DFT results

the reaction N2H4* → 2 NH2* on Ru(0001) precovered with 1.9 (Cp) per nm², 1.59 nm² cell by rev-vdW-DF2 (remark: not checked against measurements) => reaction energy (each species adsorbed separately) -1.86 eV